{"formula": "MgZn3Se2Te2", "sg": "P3m1, trigonal", "xc": "r2SCAN+D3(BJ)", "formation energy per atom [eV/atom]": -0.74}
{"formula": "magnesium calcium fluoride MgCa2F6", "sg": "P-31m, trigonal", "xc": "r2SCAN+rVV10", "formation energy per atom [eV/atom]": -4.00}